DFT results

formula & symmetry & functional & result \\
\hline
Rb2BO3 & P6_3/mmc & r²SCAN & avg. Bader charge (Rb) 0.88 e; avg. Bader charge (B) 2.40 e; avg. Bader charge (O) -1.39 e \\
Ti2SnTaO8 & Cmmm & r2SCAN+U & avg. Bader charge (Ti) 2.29 e; avg. Bader charge (Sn) 2.59 e; avg. Bader charge (Ta) 3.06 e; avg. Bader charge (O) -1.28 e \\